Calculated properties

## reactant complex of the gas-phase reaction RuCp2 + SiH(OSiH3)3 → RuHCp + Si(OSiH3)3(cyclo[CHCHCHCHCH]), singlet; second reactant: a molecular model of a hydride; surface modeled: silica
r2SCAN-D4//ωB97X-D3(BJ) results
remark: not checked against measurements
ΔH_298 with respect to the isolated reactants: 87.1 kJ/mol

## the reactant complex of the gas-phase reaction MoOCl4 + Si(OH)(OSiH3)3 → Mo(OSi(OSiH3)3)(OH)Cl4, singlet; second reactant: a molecular model of a lone silanol; surface modeled: silica
r2SCAN-D4//ωB97X-D3(BJ) results
remark: not checked against measurements
ΔH_298 with respect to the isolated reactants: -62.5 kJ/mol

## post-reaction complex of the ligand exchange TaCl5 + Al(C2H5)3 → Ta(C2H5)Cl4 + Al(C2H5)2Cl in the gas phase, spin singlet
PW6B95-D3(BJ)//ωB97X-D3(BJ) results
remark: not checked against measurements
ΔH_298 with respect to the isolated reactants: -132.1 kJ/mol

## product complex of the gas-phase reaction Ru(cyclo[CHCHCHCHN])(EtCp) + SiH(NH2)3 → RuH(EtCp) + Si(NH2)3(cyclo[NCHCHCHCH]), singlet; second reactant: a molecular model of a hydride on nitride; surface modeled: silicon nitride
PBE0-D3(BJ)//ωB97X-D3(BJ) results
remark: not checked against measurements
ΔH_298 with respect to the isolated reactants: 13.9 kJ/mol

## the reactant complex of the gas-phase ligand exchange Ru(EtCp)(dmpd) + Al(CH3)3 → Ru(dmpd)(CH3) + Al(EtCp)(CH3)2, singlet; dmpd: 2,4-dimethylpentadienyl
PBE0-D3(BJ)//ωB97X-D3(BJ) results
remark: not checked against measurements
ΔH_298 with respect to the isolated reactants: -50.3 kJ/mol

## product complex of the gas-phase reaction Si(CH3)2(N(CH3)2)2 + Si(OH)(NH2)3 → Si(CH3)2(N(CH3)2)(OSi(NH2)3) + HN(CH3)2, singlet; second reactant: a molecular model of a silanol on nitride; surface modeled: silicon nitride
r2SCAN-D4//ωB97X-D3(BJ) results
remark: not checked against measurements
ΔH_298 with respect to the isolated reactants: -101.2 kJ/mol

## product complex for CH3C(O)OH + Si(O)(OSiH3)3 → CH2C(O)OH + Si(OH)(OSiH3)3 in the gas phase, doublet; second reactant: a molecular model of a non-bridging oxygen, which is an Si-O radical; surface modeled: silica
PW6B95-D3(BJ)//ωB97X-D3(BJ) results
remark: not checked against measurements
ΔH_298 with respect to the isolated reactants: -136.6 kJ/mol

## reactant complex of the gas-phase protolysis Cu(acac)2 + HCl → Cu(acac)Cl + Hacac, doublet; Hacac: acetylacetone (enol), acac: acetylacetonate
PBE0-D3(BJ)//ωB97X-D3(BJ) results
remark: not checked against measurements
ΔH_298 with respect to the isolated reactants: -34.8 kJ/mol

## pre-reaction adduct for gas-phase formation of W(OH)Cl4 and SiCl(OSiH3)3 from WCl5 and Si(OH)(OSiH3)3, doublet; second reactant: a molecular model of a lone silanol; surface modeled: silica
PBE0-D3(BJ)//ωB97X-D3(BJ) results
remark: not checked against measurements; strong spin-orbit coupling is left out
ΔH_298 with respect to the isolated reactants: -83.8 kJ/mol

## post-reaction complex of the ligand exchange WOCl4 + Al(C2H5)3 → WO(C2H5)Cl3 + Al(C2H5)2Cl in the gas phase, spin singlet
PBE0-D3(BJ)//ωB97X-D3(BJ) results
remark: not checked against measurements
ΔH_298 with respect to the isolated reactants: -159.8 kJ/mol

## pre-reactive complex for gas-phase ligand exchange between MoI4 and SiH2Cl2 to form MoClI3 and SiH2ClI, 2S+1 = 3
r2SCAN-D4//ωB97X-D3(BJ) results
remark: not checked against measurements
ΔH_298 with respect to the isolated reactants: -4.4 kJ/mol

## the reactant complex of the gas-phase ligand exchange Si(OCH3)4 + AlH3 → SiH(OCH3)3 + AlH2(CH3O), singlet
PBE0-D3(BJ)//ωB97X-D3(BJ) results
remark: not checked against measurements
ΔH_298 with respect to the isolated reactants: -94.1 kJ/mol